Relaxed structures from a DFT study of BP (F-43m); in tension along [110]

They can include metastable forms, forms that only their symmetry keeps from distorting, and reference structures, such as a clean host or a free molecule. Many lattices were held, and may come from another functional.

The crystal (BP), relaxed in r2SCAN with its tensile strain held at 1% and its other strains free:
{"group": "Imm2", "cell": {"a": 3.206, "b": 3.238, "c": 4.525}, "sites": [["B", "2a", 0, 0, 0.9996], ["P", "2b", 0, 0.5, 0.7504]]}

The crystal (BP), relaxed in r2SCAN with its tensile strain held at 2.5% and its other strains free:
{"group": "Imm2", "cell": {"a": 3.205, "b": 3.287, "c": 4.512}, "sites": [["B", "2b", 0, 0.5, 0.9991], ["P", "2a", 0, 0, 0.7509]]}

The crystal (BP), relaxed in r2SCAN with its tensile strain held at 5% and its other strains free:
{"group": "Imm2", "cell": {"a": 3.205, "b": 3.367, "c": 4.488}, "sites": [["B", "2b", 0, 0.5, 0.9984], ["P", "2a", 0, 0, 0.7516]]}

The crystal (BP), relaxed in r2SCAN with its tensile strain held at 7.5% and its other strains free:
{"group": "Imm2", "cell": {"a": 3.203, "b": 3.447, "c": 4.467}, "sites": [["B", "2a", 0, 0, 0.9977], ["P", "2b", 0, 0.5, 0.7523]]}

The crystal (BP), relaxed in r2SCAN with its tensile strain held at 10% and its other strains free:
{"group": "Imm2", "cell": {"a": 3.203, "b": 3.527, "c": 4.441}, "sites": [["B", "2b", 0, 0.5, 0.9973], ["P", "2a", 0, 0, 0.7527]]}

The crystal (BP), relaxed in r2SCAN with its tensile strain held at 12.5% and its other strains free:
{"group": "Imm2", "cell": {"a": 3.202, "b": 3.607, "c": 4.419}, "sites": [["B", "2b", 0, 0.5, 0.9969], ["P", "2a", 0, 0, 0.7531]]}

The crystal (BP), relaxed in r2SCAN with its tensile strain held at 15% and its other strains free:
{"group": "Imm2", "cell": {"a": 3.203, "b": 3.687, "c": 4.389}, "sites": [["B", "2a", 0, 0, 0.9966], ["P", "2b", 0, 0.5, 0.7534]]}

The crystal (BP), relaxed in r2SCAN with its tensile strain held at 17.5% and its other strains free:
{"group": "Imm2", "cell": {"a": 3.201, "b": 3.768, "c": 4.359}, "sites": [["B", "2a", 0, 0, 0.9963], ["P", "2b", 0, 0.5, 0.7537]]}

The crystal (BP), relaxed in r2SCAN with its tensile strain held at 20% and its other strains free:
{"group": "Imm2", "cell": {"a": 3.202, "b": 3.848, "c": 4.322}, "sites": [["B", "2b", 0, 0.5, 0.996], ["P", "2a", 0, 0, 0.754]]}

The crystal (BP), relaxed in r2SCAN with its tensile strain held at 22.5% and its other strains free:
{"group": "Imm2", "cell": {"a": 3.2, "b": 3.928, "c": 4.289}, "sites": [["B", "2a", 0, 0, 0.9957], ["P", "2b", 0, 0.5, 0.7543]]}

The crystal (BP), relaxed in r2SCAN with its tensile strain held at 25% and its other strains free:
{"group": "Imm2", "cell": {"a": 3.201, "b": 4.008, "c": 4.244}, "sites": [["B", "2a", 0, 0, 0.9955], ["P", "2b", 0, 0.5, 0.7545]]}

The crystal (BP), relaxed in r2SCAN with its tensile strain held at 30% and its other strains free:
{"group": "Imm2", "cell": {"a": 3.197, "b": 4.168, "c": 4.158}, "sites": [["B", "2a", 0, 0, 0.9945], ["P", "2b", 0, 0.5, 0.7555]]}

The crystal (BP), relaxed in r2SCAN with its tensile strain held at 32.5% and its other strains free:
{"group": "Imm2", "cell": {"a": 3.193, "b": 4.249, "c": 4.117}, "sites": [["B", "2a", 0, 0, 0.994], ["P", "2b", 0, 0.5, 0.756]]}

The crystal (BP), relaxed in r2SCAN with its tensile strain held at 27.5% and its other strains free:
{"group": "Imm2", "cell": {"a": 3.198, "b": 4.088, "c": 4.206}, "sites": [["B", "2b", 0, 0.5, 0.9951], ["P", "2a", 0, 0, 0.7549]]}

The crystal (BP), relaxed in PBEsol with its tensile strain held at 1% and its other strains free:
{"group": "Imm2", "cell": {"a": 3.196, "b": 3.229, "c": 4.51}, "sites": [["B", "2b", 0, 0.5, 0.9995], ["P", "2a", 0, 0, 0.7505]]}

The crystal (BP), relaxed in PBEsol with its tensile strain held at 2.5% and its other strains free:
{"group": "Imm2", "cell": {"a": 3.195, "b": 3.277, "c": 4.495}, "sites": [["B", "2a", 0, 0, 0.9989], ["P", "2b", 0, 0.5, 0.7511]]}

The crystal (BP), relaxed in PBEsol with its tensile strain held at 5% and its other strains free:
{"group": "Imm2", "cell": {"a": 3.194, "b": 3.357, "c": 4.467}, "sites": [["B", "2b", 0, 0.5, 0.998], ["P", "2a", 0, 0, 0.752]]}

The crystal (BP), relaxed in PBEsol with its tensile strain held at 7.5% and its other strains free:
{"group": "Imm2", "cell": {"a": 3.193, "b": 3.436, "c": 4.441}, "sites": [["B", "2b", 0, 0.5, 0.9971], ["P", "2a", 0, 0, 0.7529]]}

The crystal (BP), relaxed in PBEsol with its tensile strain held at 10% and its other strains free:
{"group": "Imm2", "cell": {"a": 3.192, "b": 3.516, "c": 4.411}, "sites": [["B", "2a", 0, 0, 0.9964], ["P", "2b", 0, 0.5, 0.7536]]}

The crystal (BP), relaxed in PBEsol with its tensile strain held at 12.5% and its other strains free:
{"group": "Imm2", "cell": {"a": 3.192, "b": 3.596, "c": 4.376}, "sites": [["B", "2a", 0, 0, 0.9957], ["P", "2b", 0, 0.5, 0.7543]]}

The crystal (BP), relaxed in PBEsol with its tensile strain held at 15% and its other strains free:
{"group": "Imm2", "cell": {"a": 3.191, "b": 3.676, "c": 4.334}, "sites": [["B", "2b", 0, 0.5, 0.9949], ["P", "2a", 0, 0, 0.7551]]}

The crystal (BP), relaxed in PBEsol with its tensile strain held at 17.5% and its other strains free:
{"group": "Imm2", "cell": {"a": 3.191, "b": 3.756, "c": 4.289}, "sites": [["B", "2b", 0, 0.5, 0.9941], ["P", "2a", 0, 0, 0.7559]]}

The crystal (BP), relaxed in PBEsol with its tensile strain held at 20% and its other strains free:
{"group": "Imm2", "cell": {"a": 3.191, "b": 3.836, "c": 4.238}, "sites": [["B", "2a", 0, 0, 0.9933], ["P", "2b", 0, 0.5, 0.7567]]}

The crystal (BP), relaxed in PBEsol with its tensile strain held at 22.5% and its other strains free:
{"group": "Imm2", "cell": {"a": 3.189, "b": 3.916, "c": 4.186}, "sites": [["B", "2a", 0, 0, 0.9925], ["P", "2b", 0, 0.5, 0.7575]]}

The crystal (BP), relaxed in PBEsol with its tensile strain held at 25% and its other strains free:
{"group": "Imm2", "cell": {"a": 3.186, "b": 3.996, "c": 4.125}, "sites": [["B", "2b", 0, 0.5, 0.9914], ["P", "2a", 0, 0, 0.7586]]}

The crystal (BP), relaxed in PBEsol with its tensile strain held at 27.5% and its other strains free:
{"group": "Imm2", "cell": {"a": 3.183, "b": 4.076, "c": 4.063}, "sites": [["B", "2b", 0, 0.5, 0.9899], ["P", "2a", 0, 0, 0.7601]]}

The crystal (BP), relaxed in PBEsol with its tensile strain held at 32.5% and its other strains free:
{"group": "Imm2", "cell": {"a": 3.181, "b": 4.236, "c": 3.945}, "sites": [["B", "2b", 0, 0.5, 0.9871], ["P", "2a", 0, 0, 0.7629]]}

The crystal (BP), relaxed in PBEsol with its tensile strain held at 35% and its other strains free:
{"group": "Imm2", "cell": {"a": 3.174, "b": 4.316, "c": 3.891}, "sites": [["B", "2b", 0, 0.5, 0.9862], ["P", "2a", 0, 0, 0.7638]]}

The crystal (BP), relaxed in PBEsol with its tensile strain held at 30% and its other strains free:
{"group": "Imm2", "cell": {"a": 3.181, "b": 4.156, "c": 4.011}, "sites": [["B", "2a", 0, 0, 0.9889], ["P", "2b", 0, 0.5, 0.7611]]}

The crystal (BP), relaxed in RPBE with its tensile strain held at 1% and its other strains free:
{"group": "Imm2", "cell": {"a": 3.233, "b": 3.265, "c": 4.563}, "sites": [["B", "2a", 0, 0, 0.9996], ["P", "2b", 0, 0.5, 0.7504]]}

The crystal (BP), relaxed in RPBE with its tensile strain held at 2.5% and its other strains free:
{"group": "Imm2", "cell": {"a": 3.232, "b": 3.314, "c": 4.549}, "sites": [["B", "2b", 0, 0.5, 0.999], ["P", "2a", 0, 0, 0.751]]}

The crystal (BP), relaxed in RPBE with its tensile strain held at 5% and its other strains free:
{"group": "Imm2", "cell": {"a": 3.232, "b": 3.395, "c": 4.525}, "sites": [["B", "2a", 0, 0, 0.9983], ["P", "2b", 0, 0.5, 0.7517]]}

The crystal (BP), relaxed in RPBE with its tensile strain held at 7.5% and its other strains free:
{"group": "Imm2", "cell": {"a": 3.23, "b": 3.476, "c": 4.504}, "sites": [["B", "2b", 0, 0.5, 0.9977], ["P", "2a", 0, 0, 0.7523]]}

The crystal (BP), relaxed in RPBE with its tensile strain held at 10% and its other strains free:
{"group": "Imm2", "cell": {"a": 3.23, "b": 3.556, "c": 4.479}, "sites": [["B", "2b", 0, 0.5, 0.9973], ["P", "2a", 0, 0, 0.7527]]}

The crystal (BP), relaxed in RPBE with its tensile strain held at 12.5% and its other strains free:
{"group": "Imm2", "cell": {"a": 3.229, "b": 3.637, "c": 4.456}, "sites": [["B", "2a", 0, 0, 0.9969], ["P", "2b", 0, 0.5, 0.7531]]}

The crystal (BP), relaxed in RPBE with its tensile strain held at 15% and its other strains free:
{"group": "Imm2", "cell": {"a": 3.229, "b": 3.718, "c": 4.427}, "sites": [["B", "2b", 0, 0.5, 0.9966], ["P", "2a", 0, 0, 0.7534]]}

The crystal (BP), relaxed in RPBE with its tensile strain held at 17.5% and its other strains free:
{"group": "Imm2", "cell": {"a": 3.228, "b": 3.799, "c": 4.396}, "sites": [["B", "2a", 0, 0, 0.9962], ["P", "2b", 0, 0.5, 0.7538]]}

The crystal (BP), relaxed in RPBE with its tensile strain held at 20% and its other strains free:
{"group": "Imm2", "cell": {"a": 3.229, "b": 3.88, "c": 4.36}, "sites": [["B", "2a", 0, 0, 0.9959], ["P", "2b", 0, 0.5, 0.7541]]}

The crystal (BP), relaxed in RPBE with its tensile strain held at 22.5% and its other strains free:
{"group": "Imm2", "cell": {"a": 3.227, "b": 3.961, "c": 4.326}, "sites": [["B", "2b", 0, 0.5, 0.9956], ["P", "2a", 0, 0, 0.7544]]}

The crystal (BP), relaxed in RPBE with its tensile strain held at 25% and its other strains free:
{"group": "Imm2", "cell": {"a": 3.227, "b": 4.041, "c": 4.28}, "sites": [["B", "2a", 0, 0, 0.9954], ["P", "2b", 0, 0.5, 0.7546]]}

The crystal (BP), relaxed in RPBE with its tensile strain held at 30% and its other strains free:
{"group": "Imm2", "cell": {"a": 3.222, "b": 4.203, "c": 4.187}, "sites": [["B", "2b", 0, 0.5, 0.9942], ["P", "2a", 0, 0, 0.7558]]}

The crystal (BP), relaxed in RPBE with its tensile strain held at 32.5% and its other strains free:
{"group": "Imm2", "cell": {"a": 3.219, "b": 4.284, "c": 4.139}, "sites": [["B", "2a", 0, 0, 0.9936], ["P", "2b", 0, 0.5, 0.7564]]}

The crystal (BP), relaxed in RPBE with its tensile strain held at 27.5% and its other strains free:
{"group": "Imm2", "cell": {"a": 3.224, "b": 4.122, "c": 4.239}, "sites": [["B", "2b", 0, 0.5, 0.9949], ["P", "2a", 0, 0, 0.7551]]}
